According to r2SCAN+rVV10, TiSiAs (Pnma) has a calculated band gap E_g of 0.00 eV.
At the DFT-r2SCAN level, In₂Ni₃La (P6/mmm) shows a calculated band gap E_g of 0.00 eV.